First-principles data

PBEsol gives MgSnCl6 in R-3 a volume of 23.3 Å³/atom. r2SCAN predicts that V5Co in Cmmm (-0.75% biaxial strain parallel to (001)) has a volume of 12.5 Å³/atom. PET-MAD-S 1.6 (machine-learned potential) predicts that Rb3NaAu2P2 in Pm has a volume of 29.3 Å³/atom. r2SCAN gives LaCrCl2F4 in I4/mmm (ferromagnetic (001) planes stacked antiferromagnetically) a volume of 22.9 Å³/atom.